DFT results

GdYCuO4 (#63)
functional: DFT (r2SCAN)
magnetic moment: 1.00 μ_B/atom

Al8N4AsP3 (#8)
functional: hybrid DFT (HSE06)
remark: doubtful: it includes the strain energy of another functional's geometry
excess enthalpy over a mechanical mixture of Pmn21 Al2NP and Pmn21 Al2NAs: 2.443 meV per atom

Hf2Sn2S3Se5 (#156), neutral hafnium vacancy (V_Hf) (next to 6 Se), 36-atom supercell, referenced to the pure elements
functional: PET-OMat-S+D3(BJ) (machine-learned potential)
defect formation energy: 7.10 eV

Mg2ScPd3 (#123), neutral palladium vacancy (V_Pd) (next to 4 Mg, 6 Pd and 4 Sc), simulation box of 24 atoms
functional: DFT (PBEsol)
DOS near E_F (about ±0.4 eV): 0.476 states/eV per atom

Hf2Pt9Ga (#123)
functional: HISS
DOS near E_F (about ±0.4 eV): 0.281 states/eV per atom

Zr5AgSn3 (#193), aluminum substitutional on silver (Al_Ag), 1/4 substitution
functional: DFT (PBEsol)
energy of substitution: -0.91 eV

ZrInSn2 (#123), (110) facet, 10.9 Å thin film
functional: DFT (r2SCAN)
E_surf: 0.61 J m⁻²

HfSi2C3 (#156), indium substitutional on silicon (In_Si) (site 3 of 4), 1/16 substitution
functional: DFT (r2SCAN)
lattice parameter a: 3.250 Å
unit-cell edge length c: 16.24 Å
average distance from the impurity site to the 4 nearest atoms: 2.184 Å
relative change in mean atomic volume: 2.060 %

Li3AlGa2O6 (#12), nickel substitutional on lithium (Ni_Li) (site 2 of 2), 1/12 substitution
functional: HSE12s
theoretical gap between the highest occupied and lowest unoccupied levels: 2.479 eV
total magnetic moment per cell: 1 μB
maximum local spin moment: 0.954 μB

Ge8SSe2Te5 (#1), neutral selenium vacancy (V_Se) (site 2 of 2), 48-atom supercell, referenced to the pure elements
functional: DFT (r2SCAN)
remark: doubtful: it includes the strain energy of another functional's geometry
defect formation energy: 2.30 eV

Ta2NbSi2 (#127), (100) facet, 6.7 Å thin film
functional: DFT (r2SCAN)
DOS near E_F (about ±0.2 eV): 0.905 states/eV per atom

BaTiV2O8 (#12)
functional: DFT (r2SCAN)
CBM effective mass: 1.12 m_0

Ti2Pt2SSe7 (#156), neutral platinum vacancy (V_Pt) (site 2 of 2), simulation box of 36 atoms
functional: r2SCAN+SOC
remark: doubtful: the average over energy may be far from the value at the Fermi level itself, and can even change the other way
DOS near E_F (about ±0.4 eV): 0.352 states/eV per atom

SnPtO4 (#65), (100) facet, 13.1 Å thin film
functional: HSEsol
theoretical band gap: 1.28 eV

FeTaNbS6 (#1)
functional: BEEF-vdW
remark: doubtful
orientationally averaged effective hole mass (harmonic average): 2.127 m_0

VMo6 (R-3m), (10-11) surface, 7.5 Å film
functional: HSE12s
DOS near E_F (about ±0.2 eV): 0.639 states/eV per atom

V4CrIr5 (P4/mmm), (101) surface, 10.7 Å film
functional: r2SCAN+rVV10
DOS near E_F (about ±0.2 eV): 0.901 states/eV per atom

Pd3Sn (I4/mmm), (100) surface, 4.1 Å film
functional: DFT (PBEsol)
E_surf: 1.57 J m⁻²

AuSb (#225), (110) facet, 8.0 Å thin film
functional: DFT (LDA)
remark: doubtful: it includes the strain energy of another functional's geometry
E_surf: 0.82 J m⁻²

Ca2MnI6 (#148)
functional: r2SCAN+rVV10
lattice parameter a: 7.547 Å
unit-cell edge length c: 20.76 Å
ρ: 4.362 g/cm^3
mean nearest-neighbour distance: 2.974 Å
average layer-to-layer distance: 6.919 Å

Ni3Ga2Al (#164), (11-20) facet, 8.1 Å thin film
functional: DFT (PBEsol)
E_surf: 1.47 J m⁻²

Hf2Zn (I4/mmm), Ti substituting for Hf, 1 in 18
functional: N12
DOS near E_F (about ±0.4 eV): 0.747 states/eV per atom

B5PAs2Sb2 (Imm2), (010) surface, 3.5 Å film
functional: MS-PBEl
remark: doubtful
workfunction: 4.14 eV

Ta8V (#139)
functional: DFT (r2SCAN)
DOS near E_F (about ±0.4 eV): 1.388 states/eV per atom

MgTiN2 (#166), (11-20) facet, 10.5 Å thin film
functional: hybrid DFT (HSE06)
mean nearest-neighbour distance: 2.018 Å
distance between the top and bottom atomic planes of the slab: 8.982 Å
shortest nearest-neighbor distance: 1.903 Å

TaWSSe3 (P-6m2), neutral Se vacancy (site 2 of 3), 36-atom cell
functional: r2SCAN+rVV10
DOS near E_F (about ±0.4 eV): 0.304 states/eV per atom

TaPd2 (#71), lead substitutional on tantalum (Pb_Ta), 1/9 substitution
functional: HISS
DOS near E_F (about ±0.4 eV): 0.411 states/eV per atom

Mg3La4Co2 (P2/m), neutral La vacancy (15-fold site), 36-atom cell, from the pure elements
functional: MS-PBEl
remark: doubtful: it includes the strain energy of another functional's geometry
defect formation energy: 2.41 eV

diindium tritelluride (#12), nanosheet, 1L
functional: DFT (LDA)
theoretical band gap: 0.64 eV
experiment: bulk In2Te3 (α, F-43m): band gap 1.1 eV (298 K)

K2MgGeSe4 (#121), (001) facet, 10.0 Å thin film
functional: TM
theoretical band gap: 0.49 eV

VW2 (I4/mmm), (001) surface, 18.5 Å film
functional: hybrid DFT (HSE06)
theoretical band gap: 0.00 eV

ZnTa2O6 (P42/mnm), (001) surface, 4.6 Å film
functional: AM05
theoretical E_g^dir: 0.711 eV
experiment: bulk ZnTa2O6 (Pbcn): band gap 4.36 eV